At the DD-PBE0 level, O-site vacancy in an amorphous InGaZnO₄ model cooled at 270 K/ps (structure 8, 168 atoms per cell, E_F = E_C, μ = ½E(O₂)) (remark: a learned potential made the glass; not checked against measurements) shows a min. E_f over sites (charge state 0) of 2.50 eV.